Simulation summary

When Ag2 Bi2 Pd5 (space group C2/m) is calculated with r2SCAN meta-GGA, the palladium 4d occupation number per atom is 9.4, the mean energy of the filled palladium 4d states measured from the Fermi level is -2.49 eV, the silver 4d occupation number per atom is 9.9, the mean energy of the filled silver 4d states measured from the Fermi level is -4.54 eV, the bismuth 6s occupation number per atom is 1.8 and the mean energy of the filled bismuth 6s states measured from the Fermi level is -11.00 eV.
When La1 Mn4 Si4 Y1 (space group P4/mmm) is calculated with r2SCAN meta-GGA, the lanthanum 5d occupation number per atom is 2.4, the mean energy of the filled lanthanum 5d states measured from the Fermi level is -2.84 eV, the lanthanum 4f occupation number per atom is 0.2, the mean energy of the filled lanthanum 4f states measured from the Fermi level is -1.84 eV, the yttrium 4d occupation number per atom is 2.2 and the mean energy of the filled yttrium 4d states measured from the Fermi level is -2.90 eV.
We ran r2SCAN meta-GGA on Ca1 Cu2 Ga1 Si1 (space group Imm2) and found that its silicon 3p occupation number per atom is 3.4 and its mean energy of the filled silicon 3p states measured from the Fermi level is -3.10 eV.
When Ag3 Au3 In2 (space group Pmmm) is calculated with r2SCAN meta-GGA, the silver 4d occupation number per atom is 9.8, the mean energy of the filled silver 4d states measured from the Fermi level is -5.05 eV, the gold 5d occupation number per atom is 9.7, the mean energy of the filled gold 5d states measured from the Fermi level is -4.77 eV, the indium 5s occupation number per atom is 1.4 and the mean energy of the filled indium 5s states measured from the Fermi level is -6.07 eV.
We ran r2SCAN meta-GGA on Ga1 In1 S3 (space group P61) and found that its sulfur 3p occupation number per atom is 4.6 and its occupied S 3p band center relative to the valence band maximum is -1.95 eV.
When Mn2Ir5GeB2 (space group P4/mbm) is calculated with r2SCAN meta-GGA, the manganese 3d occupation number per atom is 5.5, the mean energy of the filled manganese 3d states measured from the Fermi level is -3.25 eV, the iridium 5d occupation number per atom is 8.0, the mean energy of the filled iridium 5d states measured from the Fermi level is -3.90 eV, the germanium 4s occupation number per atom is 1.3 and the mean energy of the filled germanium 4s states measured from the Fermi level is -10.87 eV.
We ran r2SCAN+U on Ca1 Fe1 Mg14 O16 (space group P4/mmm) and found that its iron 3d occupation number per atom is 6.2, its occupied Fe 3d band center relative to the valence band maximum is -3.39 eV, its oxygen 2p occupation number per atom is 5.5 and its occupied O 2p band center relative to the valence band maximum is -3.72 eV.
We ran r2SCAN meta-GGA on ordered YTe0.25Se0.25S0.5 (space group P2/m) and found that its yttrium 4d occupation number per atom is 2.2, its tellurium 5s occupation number per atom is 1.6, its mean energy of the filled tellurium 5s states measured from the Fermi level is -12.77 eV, its tellurium 5p occupation number per atom is 4.6, its mean energy of the filled tellurium 5p states measured from the Fermi level is -4.30 eV and its selenium 4p occupation number per atom is 4.7.
We ran r2SCAN meta-GGA on La3 O1 P2 (space group Pnma) and found that its lanthanum 5d occupation number per atom is 1.7, its mean energy of the filled lanthanum 5d states measured from the Fermi level is -3.23 eV, its lanthanum 4f occupation number per atom is 0.2, its mean energy of the filled lanthanum 4f states measured from the Fermi level is -2.87 eV, its phosphorus 3p occupation number per atom is 3.9 and its mean energy of the filled phosphorus 3p states measured from the Fermi level is -2.56 eV.
When Cs2TlTa6Cl18 (space group R-3) is calculated with r2SCAN+rVV10, the cesium 5p occupation number per atom is 6.0, the occupied Cs 5p band center relative to the valence band maximum is -8.43 eV, the thallium 6s occupation number per atom is 2.0, the occupied Tl 6s band center relative to the valence band maximum is -3.95 eV, the thallium 6p occupation number per atom is 0.7 and the tantalum 5d occupation number per atom is 3.5.
When Ba3CdRuO6 (space group R-3c) is calculated with r2SCAN meta-GGA, the barium 5p occupation number per atom is 5.9, the occupied Ba 5p band center relative to the valence band maximum is -12.39 eV, the cadmium 4d occupation number per atom is 9.9, the occupied Cd 4d band center relative to the valence band maximum is -8.38 eV, the ruthenium 4d occupation number per atom is 5.9 and the occupied Ru 4d band center relative to the valence band maximum is -3.62 eV.
We ran r2SCAN meta-GGA on B3 Ce1 H12 (space group Fm-3c) and found that its cerium 5d occupation number per atom is 1.4, its occupied Ce 5d band center relative to the valence band maximum is -4.90 eV, its cerium 4f occupation number per atom is 1.2, its occupied Ce 4f band center relative to the valence band maximum is -0.33 eV, its boron 2p occupation number per atom is 2.6 and its occupied B 2p band center relative to the valence band maximum is -3.92 eV.
When In1 Nb1 Ti2 (space group Cmcm) is calculated with r2SCAN meta-GGA, the titanium 3d occupation number per atom is 2.8, the mean energy of the filled titanium 3d states measured from the Fermi level is -1.20 eV, the niobium 4d occupation number per atom is 4.5, the mean energy of the filled niobium 4d states measured from the Fermi level is -1.35 eV, the indium 5s occupation number per atom is 1.2 and the mean energy of the filled indium 5s states measured from the Fermi level is -6.20 eV.
We ran r2SCAN meta-GGA on Au3GaAl2 (space group P21/m) and found that its gold 5d occupation number per atom is 9.6, its mean energy of the filled gold 5d states measured from the Fermi level is -5.56 eV, its gallium 4s occupation number per atom is 1.3, its mean energy of the filled gallium 4s states measured from the Fermi level is -6.31 eV, its gallium 4p occupation number per atom is 2.2 and its mean energy of the filled gallium 4p states measured from the Fermi level is -4.01 eV.
When Ag1 Ba1 Sb2 (space group P4/nmm) is calculated with r2SCAN+rVV10, the barium 5p occupation number per atom is 6.0, the mean energy of the filled barium 5p states measured from the Fermi level is -13.31 eV, the silver 4d occupation number per atom is 9.8, the mean energy of the filled silver 4d states measured from the Fermi level is -4.58 eV, the antimony 5s occupation number per atom is 1.8 and the mean energy of the filled antimony 5s states measured from the Fermi level is -8.82 eV.
When Ba2 Mn1 S3 (space group Cmcm) is calculated with r2SCAN+rVV10, the barium 5p occupation number per atom is 6.0, the occupied Ba 5p band center relative to the valence band maximum is -12.26 eV, the manganese 3d occupation number per atom is 5.4, the occupied Mn 3d band center relative to the valence band maximum is -2.37 eV, the sulfur 3p occupation number per atom is 5.3 and the occupied S 3p band center relative to the valence band maximum is -1.90 eV.
We ran r2SCAN meta-GGA on Ba1 Ir2 Zn5 (space group Immm) and found that its barium 5p occupation number per atom is 6.0, its mean energy of the filled barium 5p states measured from the Fermi level is -13.63 eV, its iridium 5d occupation number per atom is 8.7, its mean energy of the filled iridium 5d states measured from the Fermi level is -2.40 eV, its zinc 3d occupation number per atom is 10 and its mean energy of the filled zinc 3d states measured from the Fermi level is -7.18 eV.
We ran r2SCAN meta-GGA on Pt1 Ti1 V2 (space group P42/mmc) and found that its titanium 3d occupation number per atom is 3.0, its mean energy of the filled titanium 3d states measured from the Fermi level is -1.75 eV, its vanadium 3d occupation number per atom is 3.9, its mean energy of the filled vanadium 3d states measured from the Fermi level is -1.65 eV, its platinum 5d occupation number per atom is 8.8 and its mean energy of the filled platinum 5d states measured from the Fermi level is -4.63 eV.
When Ca1 Hf1 Ni10 (space group Pmmm) is calculated with r2SCAN meta-GGA, the hafnium 5d occupation number per atom is 3.0, the mean energy of the filled hafnium 5d states measured from the Fermi level is -3.05 eV, the nickel 3d occupation number per atom is 8.9 and the mean energy of the filled nickel 3d states measured from the Fermi level is -2.04 eV.
When C24H10Cr2F4O10P2 (space group P-1) is calculated with r2SCAN+rVV10, the chromium 3d occupation number per atom is 5.5, the occupied Cr 3d band center relative to the valence band maximum is -1.61 eV, the hydrogen 1s occupation number per atom is 0.7, the occupied H 1s band center relative to the valence band maximum is -5.51 eV, the carbon 2p occupation number per atom is 2.5 and the occupied C 2p band center relative to the valence band maximum is -4.99 eV.
We ran r2SCAN meta-GGA on Ge1 Sc6 Zn5 (space group Cmmm) and found that its germanium 4p occupation number per atom is 3.6 and its mean energy of the filled germanium 4p states measured from the Fermi level is -2.79 eV.
When Ba1 O6 Sb1 Sr1 Y1 (space group P222) is calculated with r2SCAN meta-GGA, the antimony 5p occupation number per atom is 1.1, the occupied Sb 5p band center relative to the valence band maximum is -4.02 eV, the oxygen 2p occupation number per atom is 5.1 and the occupied O 2p band center relative to the valence band maximum is -1.69 eV.
We ran r2SCAN meta-GGA on TlAlF4 (space group P4/mmm) and found that its thallium 6s occupation number per atom is 1.8, its occupied Tl 6s band center relative to the valence band maximum is -1.80 eV, its thallium 6p occupation number per atom is 0.4, its occupied Tl 6p band center relative to the valence band maximum is -3.19 eV, its aluminum 3p occupation number per atom is 0.5 and its occupied Al 3p band center relative to the valence band maximum is -4.76 eV.
We ran r2SCAN meta-GGA on Ag2 Al3 La2 (space group C2/m) and found that its aluminum 3p occupation number per atom is 2.3 and its mean energy of the filled aluminum 3p states measured from the Fermi level is -2.42 eV.